Computed values

Within rev-vdW-DF2, WOF4 adsorbed on (112)-oriented, Si-terminated tetragonal WSi2 after prior adsorption of 12.9 O atoms/nm² (1.24 nm² cell) (remark: the surface itself rearranges; it may split as it lands; may include a further rebuilding of the surface) is found to have a shortest F–Si bond length between adsorbate and surface of 1.81 Å, a d_max(W-F) within the adsorbate of 2.06 Å and a tungsten–oxygen bond length in the adsorbate of 1.69 Å.